Computed values

With DFT-r2SCAN, we obtain for TbOsB2 (Pnma) a Tb-5d N(EF) per eV per Tb atom of 0.25, an Os-5d N(EF) per eV per Os atom of 0.78 and a B-2p N(EF) per eV per B atom of 0.19.
With r²SCAN+rVV10, we obtain for monoclinic In3Te4 (C2/m) an In-5s N(EF) per eV per In atom of 0.18, an In-5p N(EF) per eV per In atom of 0.067, a Te-5s N(EF) per eV per Te atom of 0.012 and a Te-5p N(EF) per eV per Te atom of 0.19.